{"formula": "α-ThSi2", "xc": "r2SCAN", "bulk modulus [GPa]": 111}
{"formula": "Hf6RuBi2", "sg": "P-62m", "xc": "r2SCAN", "bulk modulus [GPa]": 123}
{"formula": "V4Cr2Al3C3", "sg": "C2/c", "xc": "r2SCAN", "bulk modulus [GPa]": 165}
{"formula": "Hf2TiIrAu2Al3", "sg": "Amm2", "xc": "r2SCAN", "bulk modulus [GPa]": 158}
{"formula": "Sr2Pd3P3", "sg": "Immm", "xc": "r2SCAN", "bulk modulus [GPa]": 100}
{"formula": "YSc3Au4", "sg": "R-3m", "xc": "r2SCAN", "bulk modulus [GPa]": 102}
{"formula": "Ba2Co2As2N", "sg": "P-1", "xc": "r2SCAN", "bulk modulus [GPa]": 56}
{"formula": "ReC2O2I2", "sg": "R-3", "xc": "r²SCAN+rVV10", "bulk modulus [GPa]": 10}
{"formula": "Sc4RuZn3", "sg": "P4/mmm", "xc": "r2SCAN", "bulk modulus [GPa]": 95}
{"formula": "Ta5Fe", "sg": "P4/mmm", "xc": "r2SCAN", "bulk modulus [GPa]": 200}
{"formula": "LiCaSb", "sg": "Pnma", "xc": "r2SCAN", "bulk modulus [GPa]": 38}
{"formula": "Sc5RuGa4", "sg": "P4/mmm", "xc": "r2SCAN", "bulk modulus [GPa]": 95}
{"formula": "rokühnite (FeCl2·2H2O)", "xc": "r²SCAN+U+rVV10", "bulk modulus [GPa]": 30}
{"formula": "Li2MgSiO4", "sg": "P21/c", "xc": "r2SCAN", "bulk modulus [GPa]": 92}
{"formula": "ThSnI6", "sg": "P-31c", "xc": "r²SCAN+rVV10", "bulk modulus [GPa]": 19}
{"formula": "YScRuSi2", "sg": "I-4m2", "xc": "r2SCAN", "bulk modulus [GPa]": 126}